First-principles data

When H at the Ru(0001)/TiN(111) coincidence interface with N-terminated TiN (one solute atom per 1.01 nm², matched at 16:13 surface cells, rotated by 13.9°, TiN strained by 0.3% and 0.3%) is calculated with RPBE (remark: not checked against measurements; an idealized interface, with no sites tried inside the TiN), the min E_seg vs. interstitial solute in bulk Ru (E_seg < 0: segregation favored) is 0.03 eV.